{"formula": "SnMgCu₂Te₄", "sg": "I4̄2m", "case": "H interstitial defect", "xc": "r²SCAN+rVV10 with HSE06 band edges", "ε(+/−) − E_v [eV]": 0.56, "E_c − ε(+/−) [eV]": 0.37}
{"formula": "MoIn₂O₆", "sg": "P4₂/mnm", "case": "O vacancy, Wyckoff 4f, x = 0.28, y = 0.28, z = 0", "xc": "DD-RSH-CAM", "remark": "further charges may be stable", "ε(2+/+) − E_v [eV]": 2.50, "E_c − ε(2+/+) [eV]": 0.61}
{"formula": "Ca3TeO6", "sg": "P21/c", "case": "O vacancy, site 4e at 0.17 0.18 0.45", "xc": "HSE06", "remark": "further charges may be stable", "ε(2+/0) − E_v [eV]": 2.49, "E_c − ε(2+/0) [eV]": 2.96}
{"formula": "Bi₃Mg₃La", "sg": "R3̄", "case": "Al at the Mg position", "xc": "r²SCAN+rVV10 with HSE06 band edges", "remark": "further charges may be stable", "ε(+/0) − E_v [eV]": 0.96, "E_c − ε(+/0) [eV]": 0.08}